{"formula": "Ca5Cu2Ir2O12", "sg": "P1", "xc": "r²SCAN+U", "volume [Å³/atom]": 12.8}
{"formula": "Cu₃Zn", "sg": "P6₃/mmc", "xc": "DFT (r2SCAN)", "volume [Å³/atom]": 11.9}
{"formula": "NbMnRu2", "sg": "P4/mmm", "xc": "DFT (r2SCAN)", "volume [Å³/atom]": 14.9}
{"formula": "MnAu₃Zn", "sg": "P2₁/m", "xc": "DFT (r2SCAN)", "volume [Å³/atom]": 16.4}